Computed values

Compound	Symmetry	System	Functional	Result
UCu2As2	P-3m1	-	HISS	density of electronic states g(E) within roughly 0.4 eV on either side of the Fermi level 0.097 states/eV per atom; spin polarization around the Fermi energy 83.12 %; max. atomic spin moment ms 1.895 μ_B
HfMn2Ta	P4/mmm, tetragonal	Zr dopant on a Hf site, on 1 of 8 sublattice sites	MS-B86bl	density of electronic states g(E) within roughly 0.4 eV on either side of the Fermi level 0.794 states/eV per atom; spin polarization around the Fermi energy -28.78 %; net spin magnetisation per cell 2.926 μ_B; max. atomic spin moment ms 0.308 μ_B
Ag2CaGa2	I4/mmm, tetragonal	-	HSE06	density of electronic states g(E) within roughly 0.4 eV on either side of the Fermi level 0.423 states/eV per atom
CoCu6	R-3, rhombohedral	-	HSE06	density of electronic states g(E) within roughly 0.4 eV on either side of the Fermi level 0.255 states/eV per atom; spin polarization around the Fermi energy -6.73 %; max. atomic spin moment ms 2.025 μ_B